Q: What does r²SCAN+U+rVV10 give for CsHgMoCl6 in P312, trigonal?
A: The hole mass (in the ab plane) is 4.6 m_e.